{"compound": "Al1 As5 Ga2 In2(11-20) slab", "space_group": "R3m", "system": "thickness t = 6.3 Å", "method": "LDA", "electron affinity [eV]": 4.78}